With optB88-vdW, we obtain for a neutral calcium vacancy (V_Ca) (next to 1 Al, 6 Ca and 7 Mg) in Al1 Ca6 Mg5 (C2/m) (24 atoms/cell) a near-Fermi-level density of states (DOS, window half-width ≈ 0.4 eV) of 0.754 states/eV per atom.
With vdW-DF3-opt1, we obtain for a neutral Ru-on-Ta antisite in TaRu5 (C2/c) (36-atom cell) a near-Fermi-level density of states (DOS, window half-width ≈ 0.4 eV) of 1.014 states/eV per atom.